When one impact of a neutral 15 eV Ar atom on chlorine-terminated silicon (100) in the 2×1 reconstruction (one Cl at each end of every dimer) (incident along the normal, aimed at a point 0.1 Å from the highest atom, which is Cl, on a line that passes 0.10 Å from Cl 1.9 Å above the top and 0.67 Å from Si at the top, slab at 0 K) is calculated with r2SCAN molecular dynamics (remark: one trajectory, not a mean), the final Ek(remaining atoms) at t = 386 fs is 5.33 eV, the potential energy change at the end of the simulation (386 fs) is 6.69 eV and the energy dissipated by the damping representing the surrounding solid by the end of the 386 fs run is 2.73 eV. We ran r2SCAN molecular dynamics on one impact of a neutral 50 eV Ar atom on Cl-terminated Si0.5Ge0.5(100)-(2×1) (one Cl per dimer atom) (incident along the normal, aimed at a point 0.1 Å from the middle of the widest gap between the top atoms, on a line that passes 1.85 Å from Ge 1.2 Å below the top and 0.23 Å from Ge 2.5 Å below the top, slab at 0 K) (remark: the slab is thin for this impact; one trajectory, not a mean) and found that its final Ek(remaining atoms) at t = 262 fs is 5.01 eV, its potential energy change at the end of the simulation (262 fs) is 12.08 eV and its energy dissipated by the damping representing the surrounding solid by the end of the 262 fs run is 29.67 eV.